indium gallium oxide (amorphous, 2 In per 1 Ga), In atom (bonded to 5 O at 2.06 to 2.27 Å), defect-free quenched configuration #5 by r2SCAN with semicore states (remark: such values missed their lab check, which had only other elements; a learned potential made the glass) => quadrupole coupling C_Q of ¹¹⁵In 121 MHz
amorphous In-Zn oxide (In:Zn = 2:1), In atom (bonded to 6 O at 2.08 to 2.41 Å) (the higher in coupling of 2 such), defect-free, quenched sample 7 by LAK on r2SCAN geometries (remark: such values missed their lab check, which had only other elements; a learned potential made the glass) => quadrupole coupling C_Q of ¹¹⁵In -219 MHz
indium gallium oxide (amorphous, 1 In per 2 Ga), In atom (bonded to 5 O at 2.10 to 2.26 Å), defect-free quenched configuration #6 by r2SCAN with semicore states (remark: such values missed their lab check, which had only other elements; a learned potential made the glass; the sign means little, as η is near 1) => quadrupole coupling C_Q of ¹¹⁵In -240 MHz
indium zinc oxide (amorphous, 1 In per 1 Zn), In atom (bonded to 5 O; 3.93 Å from the defect) at interstitial H (charge -1; as H on metal; nearest metals In at 1.8 Å, Zn at 2.6 Å, In at 3.1 Å, Zn at 3.1 Å and Zn at 3.1 Å) by LAK on r2SCAN geometries (remark: such values missed their lab check, which had only other elements; a learned potential made the glass; usually not the lowest form at this charge) => quadrupole coupling C_Q of ¹¹⁵In -160 MHz
amorphous In-Ga-Zn-O (In:Ga:Zn = 1:4:1), In atom (bonded to 5 O; 3.82 Å from the defect) at an O vacancy holding two H (charge 0; as two H on metals; the missing O was bonded to 1 In, 1 Ga and 2 Zn; nearest metals Zn at 1.9 Å, Zn at 2.0 Å, In at 2.2 Å, Ga at 2.3 Å and Ga at 3.6 Å) by HSE06 on r2SCAN geometries (remark: such values missed their lab check, which had only other elements; a learned potential made the glass; includes a lasting rearrangement of the glass) => quadrupole coupling C_Q of ¹¹⁵In 124 MHz
amorphous In-Ga-Zn-O (In:Ga:Zn = 2:1:2), In atom (bonded to 6 O; to 7 O without the defect; 3.52 Å from the defect) at interstitial H (charge -1; as H on metal; nearest metals Zn at 1.7 Å, Zn at 1.7 Å, In at 3.2 Å, In at 3.2 Å and Zn at 3.5 Å) by LAK on r2SCAN geometries (remark: such values missed their lab check, which had only other elements; a learned potential made the glass; usually not the lowest form at this charge) => quadrupole coupling C_Q of ¹¹⁵In -192 MHz
indium gallium oxide (amorphous, 1 In per 1 Ga), In atom (bonded to 6 O at 2.00 to 2.60 Å), defect-free quenched configuration #8 by LAK on r2SCAN geometries (remark: such values missed their lab check, which had only other elements; a learned potential made the glass) => quadrupole coupling C_Q of ¹¹⁵In -416 MHz
indium zinc oxide (amorphous, 1 In per 3 Zn), In atom (with a share of the trapped electrons; neighbours O at 2.19, 2.23, 2.28, 2.35 and 2.39 Å; nearest metal Zn at 2.67 Å; 1.93 Å from the defect) at an O vacancy holding one H (charge -1; as H on metal; the missing O was bonded to 2 In and 2 Zn; nearest metals Zn at 1.9 Å, In at 1.9 Å, Zn at 2.1 Å, In at 2.4 Å and Zn at 2.7 Å) by r²SCAN (remark: such values missed their lab check, which had only other elements; a learned potential made the glass; it may ionize in a larger cell; metals trap two of the electrons, and in HSE06 such forms are almost never as stable as charge +1) => quadrupole coupling C_Q of ¹¹⁵In -269 MHz, field-gradient asymmetry η 0.60
amorphous In-Zn oxide (In:Zn = 1:2), In atom (bonded to 6 O at 2.08 to 2.42 Å), defect-free, quenched sample 4 by LAK on r2SCAN geometries (remark: such values missed their lab check, which had only other elements; a learned potential made the glass) => quadrupole coupling C_Q of ¹¹⁵In -136 MHz
amorphous In-Ga-Zn oxide (In:Ga:Zn = 10:1:1), In atom (bonded to 6 O at 2.07 to 2.38 Å), defect-free, quenched sample 5 by r2SCAN with semicore states (remark: such values missed their lab check, which had only other elements; a learned potential made the glass) => quadrupole coupling C_Q of ¹¹⁵In 146 MHz
indium zinc oxide (amorphous, 5 In per 1 Zn), In atom (bonded to 6 O; 2.67 Å from the defect) at interstitial H (charge +1; as a hydroxyl; nearest metals In at 2.6 Å, In at 2.7 Å, In at 2.8 Å, In at 2.9 Å and In at 3.1 Å) by HSE06 on r2SCAN geometries (remark: such values missed their lab check, which had only other elements; a learned potential made the glass) => quadrupole coupling C_Q of ¹¹⁵In -90 MHz
indium gallium oxide (amorphous, 3 In per 1 Ga), In atom (bonded to 6 O; 3.83 Å from the defect) at an O vacancy (charge +2; the missing O was bonded to 4 In; nearest metals In at 2.1 Å, In at 2.2 Å, In at 2.4 Å, In at 2.6 Å and In at 3.5 Å) by HSE06 on r2SCAN geometries (remark: such values missed their lab check, which had only other elements; a learned potential made the glass; the structure isn't a minimum in HSE06) => quadrupole coupling C_Q of ¹¹⁵In 315 MHz
a-In2O3, In atom (bonded to 6 O; 2.58 Å from the defect) at two interstitial H from a split H2 (charge 0; as one H on metal and a hydroxyl; the metals nearest to either H are In at 1.9 Å, In at 2.1 Å, In at 2.6 Å, In at 2.6 Å and In at 3.1 Å) by LAK on r2SCAN geometries (remark: such values missed their lab check, which had only other elements; a learned potential made the glass; includes a lasting rearrangement of the glass) => quadrupole coupling C_Q of ¹¹⁵In -144 MHz
amorphous In-Ga-Zn-O (In:Ga:Zn = 2:3:1), In atom (bonded to 5 O at 2.04 to 2.14 Å), defect-free quenched configuration #5 by r2SCAN with semicore states (remark: such values missed their lab check, which had only other elements; a learned potential made the glass) => quadrupole coupling C_Q of ¹¹⁵In 216 MHz
amorphous In-Ga-Zn-O (In:Ga:Zn = 5:1:6), In atom (with a share of the trapped electrons; neighbours O at 2.14, 2.20, 2.24 and 2.36 Å; H at 2.03 Å; nearest metal In at 2.89 Å; 1.85 Å from the defect) at an O vacancy with one H 2.6 Å away (charge -1; as H on metal; the missing O was bonded to 2 In and 2 Zn; the metals nearest to the vacant site are In at 1.6 Å, In at 1.9 Å, Zn at 2.6 Å, Zn at 2.7 Å and Zn at 2.9 Å) by LAK on r2SCAN geometries (remark: such values missed their lab check, which had only other elements; a learned potential made the glass; it may ionize in a larger cell; metals trap two of the electrons, and in HSE06 such forms are almost never as stable as charge +1) => quadrupole coupling C_Q of ¹¹⁵In 168 MHz, field-gradient asymmetry η 0.84
amorphous In-Ga-Zn-O (In:Ga:Zn = 2:1:3), In atom (neighbours O at 2.05, 2.11, 2.13, 2.18 and 2.23 Å; nearest metal Zn at 3.22 Å; 2.33 Å from the defect) at an O vacancy (charge +2; the missing O was bonded to 3 In and 1 Ga; nearest metals In at 2.2 Å, In at 2.3 Å, In at 2.5 Å, Ga at 2.6 Å and Ga at 3.1 Å) by LAK on r2SCAN geometries (remark: such values missed their lab check, which had only other elements; a learned potential made the glass) => quadrupole coupling C_Q of ¹¹⁵In 187 MHz, field-gradient asymmetry η 0.34
amorphous In-Ga-Zn-O (In:Ga:Zn = 3:2:1), In atom (bonded to 6 O; 3.84 Å from the defect) at an O vacancy holding one H (charge +1; as H on metal; the missing O was bonded to 1 In and 2 Ga; nearest metals Ga at 1.7 Å, Ga at 2.1 Å, In at 2.5 Å, Ga at 3.0 Å and Zn at 3.6 Å) by r²SCAN (remark: such values missed their lab check, which had only other elements; a learned potential made the glass) => quadrupole coupling C_Q of ¹¹⁵In 125 MHz, field-gradient asymmetry η 0.34
amorphous In-Ga-Zn-O (In:Ga:Zn = 3:1:2), In atom (with a share of the trapped electrons; neighbours O at 2.16, 2.21, 2.25 and 2.43 Å; nearest metal Ga at 2.73 Å; 2.66 Å from the defect) at interstitial H (charge -1; as a hydroxyl; nearest metals Ga at 2.6 Å, In at 2.7 Å, In at 2.7 Å, Zn at 2.8 Å and Zn at 2.8 Å) by r²SCAN (remark: such values missed their lab check, which had only other elements; a learned potential made the glass; metals trap two of the electrons, and in HSE06 such forms are almost never as stable as charge +1; includes a lasting rearrangement of the glass) => quadrupole coupling C_Q of ¹¹⁵In -220 MHz, field-gradient asymmetry η 0.62
amorphous In-Ga-Zn-O (In:Ga:Zn = 4:1:1), In atom (bonded to 5 O; to 6 O without the defect; 2.51 Å from the defect) at an O vacancy (charge +2; the missing O was bonded to 3 In and 2 Zn; nearest metals In at 2.3 Å, Zn at 2.5 Å, In at 2.5 Å, Zn at 2.5 Å and In at 2.6 Å) by LAK on r2SCAN geometries (remark: such values missed their lab check, which had only other elements; a learned potential made the glass; includes a lasting rearrangement of the glass) => quadrupole coupling C_Q of ¹¹⁵In 183 MHz
a-InGaZnO4, In atom (bonded to 5 O; to 6 O without the defect; 3.79 Å from the defect) at an O vacancy with one H 2.3 Å away (charge -1; as H on metal; the missing O was bonded to 3 In and 1 Ga; the metals nearest to the vacant site are In at 1.9 Å, In at 1.9 Å, Ga at 2.1 Å, In at 2.6 Å and Ga at 3.6 Å) by HSE06 on r2SCAN geometries (remark: such values missed their lab check, which had only other elements; a learned potential made the glass; it may ionize in a larger cell; metals trap two of the electrons, and in HSE06 such forms are almost never as stable as charge +1) => quadrupole coupling C_Q of ¹¹⁵In 143 MHz
indium zinc oxide (amorphous, 1 In per 5 Zn), In atom (neighbours O at 2.14, 2.17, 2.23, 2.31 and 2.34 Å; H at 1.81 Å; nearest metal Zn at 2.75 Å; 1.81 Å from the defect) at interstitial H (charge -1; as H on metal; nearest metals In at 1.8 Å, Zn at 1.8 Å, Zn at 2.8 Å, Zn at 2.9 Å and Zn at 3.0 Å) by HSE06 on r2SCAN geometries (remark: such values missed their lab check, which had only other elements; a learned potential made the glass; usually not the lowest form at this charge) => quadrupole coupling C_Q of ¹¹⁵In 173 MHz, field-gradient asymmetry η 0.78
amorphous In-Ga oxide (In:Ga = 1:5), In atom (bonded to 5 O; 3.42 Å from the defect) at interstitial H (charge -1; as a hydroxyl; nearest metals Ga at 2.2 Å, In at 2.6 Å, Ga at 2.8 Å, Ga at 2.8 Å and Ga at 3.1 Å) by HSE06 on r2SCAN geometries (remark: such values missed their lab check, which had only other elements; a learned potential made the glass; metals trap two of the electrons, and in HSE06 such forms are almost never as stable as charge +1; includes a lasting rearrangement of the glass) => quadrupole coupling C_Q of ¹¹⁵In -317 MHz
amorphous In-Ga-Zn oxide (In:Ga:Zn = 3:1:1), In atom (with a share of the trapped electrons; neighbours O at 2.09, 2.10 and 2.11 Å; nearest metal In at 2.74 Å; 2.12 Å from the defect) at an O vacancy (charge 0; the missing O was bonded to 3 In and 1 Zn; nearest metals In at 1.8 Å, In at 2.1 Å, Zn at 2.4 Å, In at 2.4 Å and Ga at 2.9 Å) by HSE06 on r2SCAN geometries (remark: such values missed their lab check, which had only other elements; a learned potential made the glass) => quadrupole coupling C_Q of ¹¹⁵In 266 MHz, field-gradient asymmetry η 0.34
amorphous In-Ga-Zn-O (In:Ga:Zn = 1:2:1), In atom (bonded to 6 O; 3.96 Å from the defect) at interstitial H (charge -1; as H on metal; nearest metals Ga at 1.6 Å, Ga at 1.8 Å, Ga at 2.8 Å, In at 3.0 Å and Ga at 3.2 Å) by LAK on r2SCAN geometries (remark: such values missed their lab check, which had only other elements; a learned potential made the glass; usually not the lowest form at this charge) => quadrupole coupling C_Q of ¹¹⁵In -180 MHz